- tetragonal Ga<sub>5</sub>P<sub>3</sub>As<sub>2</sub> (I-4m2, no. 119), in the In<sub>5</sub>P<sub>3</sub>As<sub>2</sub> lattice: r²SCAN mean distance to the nearest neighbour 2.582 Å, mean distance from the Ga site to its 4 nearest neighbours 2.593 Å
- tetragonal TiSi (P4/mmm, no. 123), in the TiAl lattice: r²SCAN mean distance to the nearest neighbour 2.815 Å, mean distance from the Si site to its 12 nearest neighbours 2.832 Å
- tetragonal YZr<sub>2</sub>N<sub>3</sub> (I4/mmm, no. 139), (001) in-plane biaxial strain of +1%, no out-of-plane cell relaxation: r²SCAN mean distance to the nearest neighbour 2.287 Å, shortest distance from Y to its first shell of neighbours 2.365 Å, longest distance from Y to its first shell of neighbours 2.402 Å
- cubic Ca<sub>3</sub>AlO (Pm-3m, no. 221), in the Ca<sub>3</sub>InO lattice: r²SCAN mean distance to the nearest neighbour 2.638 Å, mean distance from the Al site to its 12 nearest neighbours 3.445 Å
- rhombohedral Al<sub>5</sub>N<sub>2</sub>As<sub>2</sub>Sb (R3m, no. 160), in the Ga<sub>5</sub>N<sub>2</sub>As<sub>2</sub>Sb lattice: r²SCAN mean distance to the nearest neighbour 2.184 Å, mean distance from the Al site to its first shell of neighbours 2.308 Å
- tetragonal AuCu<sub>2</sub>In (P4/mmm, no. 123), in the AuAg<sub>2</sub>In lattice: r²SCAN mean distance to the nearest neighbour 2.910 Å, mean distance from the Cu site to its 12 nearest neighbours 2.964 Å
- trigonal BaSr<sub>2</sub>ZrAl<sub>2</sub>O<sub>9</sub> (P-3m1, no. 164), (0001) in-plane biaxial strain of +1%, no out-of-plane cell relaxation: r²SCAN mean distance to the nearest neighbour 2.105 Å, shortest distance from Zr to its first shell of neighbours 2.085 Å, longest distance from Zr to its first shell of neighbours 2.085 Å
- tetragonal Zr<sub>2</sub>AuAg (I4/mmm, no. 139), in the Zr<sub>2</sub>AuZn lattice: GGA-PBEsol mean distance to the nearest neighbour 2.948 Å, mean distance from the Ag site to its 12 nearest neighbours 2.958 Å
- NiAs-type ScTe (P6<sub>3</sub>/mmc, no. 194), [1-100] axis strained by +2%, remaining dimensions unchanged: r²SCAN mean distance to the nearest neighbour 2.965 Å, shortest distance from Sc to its first shell of neighbours 2.965 Å, longest distance from Sc to its first shell of neighbours 2.977 Å
- Ag2CdSiS4 (Pmn21), +3.6% shear strain between [010] and [100]: HSE mean distance to the nearest neighbour 2.286 Å, shortest distance from Si to its first shell of neighbours 2.127 Å, longest distance from Si to its first shell of neighbours 2.146 Å
- CaAg2Ge2 (I4/mmm), +2% uniaxial strain along [110], other dimensions held: r²SCAN mean distance to the nearest neighbour 2.684 Å, shortest distance from Ge to its first shell of neighbours 2.406 Å, longest distance from Ge to its first shell of neighbours 2.664 Å
- tetragonal AgCoB (P4/nmm, no. 129), in the MgCoB lattice: r²SCAN mean distance to the nearest neighbour 2.183 Å, mean distance from the Ag site to its 14 nearest neighbours 2.797 Å
- tetragonal LaSeO (I4/mmm, no. 139), in the LaSO lattice: r²SCAN mean distance to the nearest neighbour 2.353 Å, mean distance from the Se site to its first shell of neighbours 2.322 Å
- In2PAs (R3m), +3% biaxial strain in the (0001) plane, other dimensions held: r²SCAN mean distance to the nearest neighbour 2.627 Å, shortest distance from In to its first shell of neighbours 2.587 Å, longest distance from In to its first shell of neighbours 2.677 Å
- CdHg2ZnS4 (P3m1), on the lattice of MgHg2ZnS4: r²SCAN mean distance to the nearest neighbour 2.447 Å, mean distance from the Cd site to its 4 nearest neighbours 2.506 Å
- IrO2 (P42/mnm), -3.6% biaxial strain in the (110) plane, other dimensions held: r²SCAN mean distance to the nearest neighbour 1.908 Å, shortest distance from Ir to its first shell of neighbours 1.881 Å, longest distance from Ir to its first shell of neighbours 1.960 Å
- Pb4Ge3Si3 (Imm2), on the lattice of Sn4Ge3Si3: r²SCAN mean distance to the nearest neighbour 2.535 Å, mean distance from the Pb site to its 4 nearest neighbours 2.684 Å
- SnNI (P4/nmm), on the lattice of CeNI: rVV10 mean distance to the nearest neighbour 2.685 Å, mean distance from the Sn site to its 4 nearest neighbours 2.234 Å
- monoclinic Al<sub>2</sub>S<sub>2</sub>IBr (Cm, no. 8), strained +3.6% in shear between [010] and [100]: HSE06+D3 mean distance to the nearest neighbour 2.310 Å, shortest distance from S to its first shell of neighbours 2.303 Å, longest distance from S to its first shell of neighbours 2.310 Å
- cubic BaCd<sub>4</sub>La (F-43m, no. 216), in the BaMg<sub>4</sub>La lattice: r²SCAN mean distance to the nearest neighbour 3.362 Å, mean distance from the Cd site to its 6 nearest neighbours 3.201 Å
- SrSnS2 (Cm), on the lattice of SrSnSe2: HSE mean distance to the nearest neighbour 2.723 Å, mean distance from the S site to its 6 nearest neighbours 3.122 Å
- ilmenite-type CaSnO<sub>3</sub>, [11-20] axis strained by -3%, remaining dimensions unchanged: HSE mean distance to the nearest neighbour 2.074 Å, shortest distance from Ca to its first shell of neighbours 2.250 Å, longest distance from Ca to its first shell of neighbours 2.456 Å
- PrRuSi (P4/nmm), on the lattice of PrCoSi: GGA-PBEsol mean distance to the nearest neighbour 2.567 Å, mean distance from the Ru site to its 4 nearest neighbours 2.371 Å
- orthorhombic Ag<sub>2</sub>B (Pnnm, no. 58), in the Pt<sub>2</sub>B lattice: r²SCAN mean distance to the nearest neighbour 2.152 Å, mean distance from the Ag site to its 3 nearest neighbours 2.167 Å